Calculations on a vanadium-on-Si substitution next to a B-on-Si substitution in 4H-silicon carbide (P6_3mc, No. 186) (4H polytype, charge -1, spin 1/2, on the hexagonal site of Si and the quasi-cubic site of Si, about C1 symmetry, nucleus: B with 4 C at 1.73 to 1.79 Å, part of the defect, 3.0 Å from the atom with the most spin) with DFT-HSE06 (remark: in a test radical the isotropic part was over 25% off the all-electron value) yield an isotropic ¹¹B hyperfine coupling a of 19.2 MHz and an axial ¹¹B hyperfine coupling b (A∥ = a + 2b) of 1.71 MHz.
With r²SCAN on HSE06 geometries, we obtain for the Si-Si pair (SiAs–SiAs) in zinc-blende gallium(III) arsenide (F-43m, No. 216) (charge -1, spin 1/2, about C2v symmetry, nucleus: As with 4 Ga at 2.45 to 2.46 Å, 4.01 Å from the atom with the most spin, mean of 2 alike) (remark: probably depends on the cell's size) a quadrupole coupling eQVzz/h of ⁷⁵As of -24.0 MHz and a net spin on the atom (in its Voronoi cell) of 0.011 electrons.
With DFT-r2SCAN, we obtain for Be diffusion by exchange with a vacancy in cubic ruthenium monosilicide (RuSi) (Pm-3m, No. 221) (on Ru's site, paired with a vacancy of Ru, rich limits set by the pure elements or spontaneous vacancies, ignoring other compounds) (remark: this method missed its lab check; an upper bound; diffusion in real samples may be far faster) an activation energy of diffusion with equilibrium vacancies (Ru-rich) of 4.22 eV and an activation energy of diffusion with equilibrium vacancies (Si-rich) of 3.95 eV.
Calculations on the band of the wag of NH2 bonded to Si (the lower in wavenumber of 2 such; one mode per cell) at the reacting site after the step N-H* + MoO2Cl2 → N-MoO2Cl* + HCl on Si(100)-(2×1) with 0.5 ML NH2 and 0.5 ML H (one of each on every dimer, NH2 all on one side of the row) (1.2 nm² cell) with r²SCAN+rVV10 (remark: not checked against measurements; the product may have lower forms) yield an infrared intensity (per cell, field normal to the surface) of 52 km/mol.